Simulation summary

We ran DFT-r2SCAN on Ba2CaC6O6N6 (R-3) and found that its mean on site force constant (Ba) is 86 N/m, its mean on site force constant (Ca) is 133 N/m, its mean on site force constant (C) is 842 N/m, its mean on site force constant (O) is 380 N/m and its mean on site force constant (N) is 589 N/m.

We ran r²SCAN+rVV10 on La₂CaSe₄ (I4̄2d) and found that its mean on site force constant (Ca) is 59 N/m, its mean on site force constant (La) is 109 N/m and its mean on site force constant (Se) is 87 N/m.

We ran r²SCAN+rVV10 on Cu2MnSnTe2Se2 (C2) and found that its mean on site force constant (Cu) is 65 N/m, its mean on site force constant (Mn) is 93 N/m, its mean on site force constant (Sn) is 153 N/m, its mean on site force constant (Te) is 120 N/m and its mean on site force constant (Se) is 122 N/m.

We ran DFT-r2SCAN on potassium hexafluororhenate(IV) (K₂ReF₆) (P3̄m1) and found that its mean on site force constant (K) is 32 N/m, its mean on site force constant (Re) is 704 N/m and its mean on site force constant (F) is 132 N/m.